Simulation summary

crystal & space group & method & remark & result \\
\hline
orthorhombic MgPdCuAu & Pmmm & DFT (r2SCAN) & metallic, and in good metals electrons carry most of the heat & electronic thermal conductivity by Wiedemann Franz at 300 K 170 W/(m K); bulk over shear modulus 2.37; longitudinal sound speed 4.38 km/s; transverse sound speed 2.28 km/s; mean sound speed 2.55 km/s; Debye temperature 308 K; minimum lattice thermal conductivity 0.82 W/(m K) \\
tetragonal MgZn2MoN4 & I-42m & r²SCAN with spin–orbit coupling & - & r2SCAN gap with the coupling 1.99 eV \\
CaPdAg3 & P21/m & DFT (r2SCAN) & - & absorption of a small sphere in water (400 to 700 nm) 35 μm²/μm³; absorption of a small sphere in water (700 to 1350 nm) 4.3 μm²/μm³ \\
monoclinic Bi3ScO6 & P2_1/c & DFT (r2SCAN) & - & volume 14.6 Å³ per atom \\
orthorhombic CaPbTi2O6 & Amm2 & r²SCAN shifted to the HSE06 gap & - & refractive index at 589 nm (along a) 2.27; refractive index at 589 nm (along b) 2.28; refractive index at 589 nm (along c) 2.28 \\
trigonal LaFeN2 & P3_121 & DFT (r2SCAN) & - & electron mass (in the ab plane) 2.3 m_e; electron mass (along c) 6.5 m_e \\
SrGaCmO4 & I4mm & DFT (r2SCAN) & - & energy above hull 27 meV/atom; cohesive energy 5.72 eV/atom; density 8.62 g/cm³; net moment 0.00 μB per formula unit; formation energy with spin-orbit coupling -2.879 eV/atom \\
tetragonal Rb5AuO2S & P4/mmm & r²SCAN+rVV10 & - & volume 30.9 Å³ per atom \\
CoPt & I41/amd & DFT (r2SCAN) & - & mean interband ε2 from 800 to 2500 nm 45 \\
BiIn2S4 & Imma & r²SCAN+rVV10 & - & width of hyperbolic range 0.03 eV; mean interband ε2 from 800 to 2500 nm 2.1 \\
monoclinic MnFe2InC & C2/m & DFT (r2SCAN) & - & elastic constant (C44) 68.4 GPa; elastic constant (C55) 72.4 GPa; elastic constant (C66) 84.4 GPa; elastic constant (C15) 6.3 GPa; elastic constant (C25) 1.5 GPa; elastic constant (C35) 8.1 GPa \\
orthorhombic Y2Pt3Sn5 & Ibam & DFT (r2SCAN) & - & electrons per atom (filled shells, Y 4d) 2.1; band centre from the Fermi level (filled shells, Y 4d) -2.68 eV; electrons per atom (filled shells, Pt 5d) 9.0; band centre from the Fermi level (filled shells, Pt 5d) -4.21 eV; electrons per atom (filled shells, Sn 5s) 1.4; band centre from the Fermi level (filled shells, Sn 5s) -8.25 eV \\